Q: What does PBEsol give for V₂MoWPd₈ in I4/mmm, tetragonal?
A: The E_f is -0.2 eV per atom.

Q: What does r2SCAN give for IrCo in R3̄m, rhombohedral?
A: The E_f is 0.1 eV per atom.

Q: What does MACE-MPA-0 (machine-learned potential) give for BaMgBi₂O₅ in Immm, orthorhombic?
A: The E_f is -1.9 eV per atom.

Q: What does SOGGA give for Ir₂PtGe₄ in C2/m, monoclinic (remark: doubtful: it includes the strain energy of another functional's geometry)?
A: The E_f is -0.3 eV per atom.

Task: estimate the RPA@r²SCAN result for Ba₂TiSnO₆ in Fm3̄m, cubic.
Answer: E_f -3.0 eV per atom

Task: estimate the BEEF-vdW result for Ga₅N₂Sb₃ in Cm, monoclinic (remark: doubtful: it includes the strain energy of another functional's geometry).
Answer: E_f 0.1 eV per atom

Q: What does BEEF-vdW give for Ti₂CdAu in P2₁/m, monoclinic (remark: doubtful: it includes the strain energy of another functional's geometry)?
A: The E_f is -0.1 eV per atom.

Task: estimate the PBEsol result for LaCu₂P₂ in I4/mmm, tetragonal.
Answer: E_f -0.8 eV per atom

Q: What does r2SCAN give for Y₂O₂Cl₅ in Cmmm, orthorhombic?
A: The E_f is -1.7 eV per atom.

Q: What does SCAN+rVV10 give for CaAs in P6̄2m, hexagonal (remark: doubtful: it includes the strain energy of another functional's geometry)?
A: The E_f is -1.2 eV per atom.

Q: What does PBEsol give for NiBi₂O₆ in P4₂/mnm, tetragonal?
A: The E_f is -0.9 eV per atom.

Q: What does r2SCAN give for Ga₄BAs₄Sb in R3m, rhombohedral?
A: The E_f is -0.2 eV per atom.